trigonal TaNbW₂Se₈ (tantalum niobium tungsten selenide) [P3m1], neutral Se-site vacancy (site 1 of 8), pure-element reservoirs, 36-atom supercell by r²SCAN+rVV10 => defect formation energy 2.66 eV
rhombohedral Sc₂Zn₂O₅ (scandium zinc oxide) [R3m], neutral Zn on the Sc site (5-fold site), pure-element reservoirs, 36-atom supercell by SevenNet-0 (machine-learned potential) => defect formation energy 5.46 eV
monoclinic ScVP₂O₈ [C2/m], neutral O-site vacancy (site 2 of 3), pure-element reservoirs, 36-atom supercell by r²SCAN+D3(BJ) => defect formation energy 4.72 eV
monoclinic Al₈P₃As₄Sb [Pm], neutral Sb-site vacancy, pure-element reservoirs, 64-atom supercell by PBEsol => defect formation energy 2.33 eV
monoclinic H₂Ti₆O₁₃ [C2/m], neutral Ti-site vacancy (site 3 of 3), pure-element reservoirs, 42-atom supercell by HSE06 (remark: doubtful: two programs disagree under PBEsol) => defect formation energy 13.61 eV
tetragonal RuCu₂Al₃ intermetallic [P4/mmm], neutral C interstitial defect, pure-element reservoirs, 24-atom supercell by HSE06 (remark: doubtful: it includes the strain energy of another functional's geometry) => defect formation energy 3.23 eV
orthorhombic ScNiNO [Pmmm], neutral Sc-site vacancy, pure-element reservoirs, 32-atom supercell by r²SCAN => defect formation energy 9.72 eV
monoclinic MgCd₂Zn₃Te₆ (magnesium cadmium zinc telluride) [Pm], neutral Te-site vacancy (site 4 of 6), pure-element reservoirs, 24-atom supercell by r²SCAN => defect formation energy 2.83 eV
orthorhombic Ag₂CuAl₂ intermetallic [Imm2], neutral Ag on the Al site (next to 2 Ag, 6 Al and 4 Cu), pure-element reservoirs, 35-atom supercell by HSE06 (remark: doubtful: it includes the strain energy of another functional's geometry) => defect formation energy 0.35 eV
orthorhombic PbCd₇S₈ (lead cadmium sulfide) [Amm2], neutral Cd-site vacancy (site 2 of 4), pure-element reservoirs, 32-atom supercell by HSE06 (remark: doubtful: it includes the strain energy of another functional's geometry) => defect formation energy 3.40 eV
tetragonal Ru₆CoCuAl₈ intermetallic [P4/mmm], neutral Ru-site vacancy (site 1 of 4), pure-element reservoirs, 32-atom supercell by MACE-MPA-0 (machine-learned potential) => defect formation energy 1.33 eV
tetragonal Ba₄Mg₅La intermetallic [P4/mmm], neutral Ba on the La site, pure-element reservoirs, 40-atom supercell by PBEsol => defect formation energy 0.14 eV
hexagonal LaCu₄Ga₆ intermetallic [P6̄m2], neutral La on the Cu site (8-fold site), pure-element reservoirs, 33-atom supercell by BEEF-vdW (remark: doubtful: it includes the strain energy of another functional's geometry) => defect formation energy 2.70 eV
monoclinic ordered Ge₀.₇₅Si₀.₂₅ [P2₁/m], neutral Ge-site vacancy (site 1 of 3), +2% biaxial strain in the (001) plane ({10-10} of the parent hexagonal lattice), 32-atom supercell, Ge-rich conditions by PBEsol => defect formation energy 2.57 eV
monoclinic ScIn₄GaN₆ (scandium indium gallium nitride) [Cm], neutral In-site vacancy (site 3 of 4), pure-element reservoirs, 36-atom supercell by HSE06 (remark: doubtful: the cell's symmetry or starting geometry may have kept it from a lower structure) => defect formation energy 6.59 eV
orthorhombic Sr₂Rh₅Zn₅ intermetallic [Pmmm], neutral Ar interstitial defect, pure-element reservoirs, 24-atom supercell by PBEsol => defect formation energy 4.13 eV
Zr5N2 [P-1], neutral N vacancy, 28-atom cell, N-rich by r²SCAN => defect formation energy 4.21 eV
tetragonal Ca₂GaBi₄ intermetallic [I4/mmm], neutral Ga-site vacancy, pure-element reservoirs, 28-atom supercell by r²SCAN => defect formation energy -0.11 eV
tetragonal Sc₅Bi₄Te (scandium bismuth telluride) [I4/m], neutral Bi-site vacancy, pure-element reservoirs, 30-atom supercell by optB88-vdW (remark: doubtful: it includes the strain energy of another functional's geometry) => defect formation energy 3.16 eV
tetragonal La₅Ga₂Sn intermetallic [I4/mcm], neutral La-site vacancy (6-fold site), pure-element reservoirs, 32-atom supercell by HSE06 (remark: doubtful: it includes the strain energy of another functional's geometry) => defect formation energy 1.75 eV
rhombohedral KBiSSe [R3m], neutral Se on the S site, pure-element reservoirs, 28-atom supercell by SG4 (remark: doubtful: it includes the strain energy of another functional's geometry) => defect formation energy 0.00 eV
tetragonal ordered Ta₀.₅Nb₀.₅W₃ [P4/mmm], neutral Nb-site vacancy, pure-element reservoirs, 32-atom supercell by MACE-MPA-0 (machine-learned potential) => defect formation energy 4.15 eV
Mg2PbSnSe4 [Pmm2], neutral Pb-on-Sn antisite, 32-atom cell, from the pure elements by r²SCAN => defect formation energy -0.56 eV
tetragonal MgNi₄As₂ (magnesium nickel arsenide) [P4₂/mnm], neutral Mg on the Ni site, pure-element reservoirs, 28-atom supercell by HSE06 (remark: doubtful: it includes the strain energy of another functional's geometry) => defect formation energy 0.09 eV
trigonal Sr₂Cu₃Al₆ intermetallic [P31m], neutral Al on the Cu site, pure-element reservoirs, 33-atom supercell by SevenNet-l3i5 (machine-learned potential) => defect formation energy 0.17 eV
tetragonal Na₂CdSiSe₄ [I4̄2m], neutral Se interstitial, pure-element reservoirs, 32-atom supercell by r²SCAN => defect formation energy 1.36 eV
La4GeAsS2 [P2/m], neutral Ge-on-S antisite (site 1 of 2), 32-atom cell, from the pure elements by HSE06 (remark: doubtful: it includes the strain energy of another functional's geometry) => defect formation energy 3.16 eV
triclinic Cs₂SnHg₂Te₄ (cesium tin mercury telluride) [P1̄], neutral Hg-site vacancy, pure-element reservoirs, 36-atom supercell by r²SCAN (remark: doubtful: it includes the strain energy of another functional's geometry) => defect formation energy 0.44 eV
cubic Hf₃ZrCN₃ [Pm3̄m], neutral C-site vacancy, pure-element reservoirs, 32-atom supercell by PBEsol => defect formation energy 1.85 eV
tetragonal Ba₂AgSbO₆ [I4/m], neutral Sb-site vacancy, pure-element reservoirs, 50-atom supercell by PBEsol => defect formation energy 9.68 eV
Pd3ZnO6 [Cmmm], neutral Pd vacancy (6-fold site), 40-atom cell, from the pure elements by PBEsol => defect formation energy 5.25 eV
tetragonal Nb₅Ga₂Sb (niobium gallium antimonide) [I4/mcm], neutral Nb on the Sb site, pure-element reservoirs, 32-atom supercell by PET-OMat-S (machine-learned potential) => defect formation energy 2.10 eV